RPBE ΔSCF on r2SCAN+rVV10 geometries run on pristine RuAl(110), C atom (in CH3; bonded to 3 H, and to Al and 2 Ru of the surface) of reacted GaMe3 (split into CH3Ga (on Ru), CH3 (on Ru) and CH3 (on Al and Ru)), coverage 1.00 per nm² (remark: not checked against measurements; other products may be lower) finished: ΔBE(C 1s) vs. C bonded to 3 H and Ga in GaMe3(g) (adsorbate-free surface work function added) = -0.76 eV